DFT results

Pd4Cu2InGa (space group I4/mmm) by OFR2 => near-Fermi-level density of states (DOS, window half-width ≈ 0.2 eV) 0.211 states/eV per atom
CuClI (space group P1, No. 1), ordered P1 structure with 62% unlike-atom pairs by DFT (PBEsol) => crystal density 4.633 g/cm^3, ⟨dNN⟩ 2.361 Å
HfMnRhNi (space group P-42m) by DFT (PBEsol) => net magnetic moment μ 1.01 μB per atom
W3S2 (space group I4/mmm, No. 139) by r2SCAN+rVV10 => E_form -0.07 eV per atom